{"compound": "Ca2Mg4AsN3", "space_group": "P1", "system": "Zn substituting for Ca (5-fold site), 1 in 6", "method": "r²SCAN", "average of the 5 shortest interatomic distances from the doping site [Å]": 2.452, "change in cell volume per atom [%]": 1.216}
{"compound": "WMoO6", "space_group": "P4mm", "system": "V substituting for W, 1 in 4", "method": "r²SCAN", "remark": "doubtful: the cell's symmetry or starting geometry may have kept it from a lower structure", "average of the 5 shortest interatomic distances from the doping site [Å]": 1.821}